Q: What does PBEsol give for diffusion of silicon along the Σ5 (310)[001] symmetrical tilt grain boundary in body-centered cubic tungsten (remark: the same calculation in r2SCAN missed its lab check)?
A: The Si interstitial(cy) migration barrier along [001] is 2.31 eV and the Si interstitial(cy) migration barrier along [1-30] is 2.31 eV.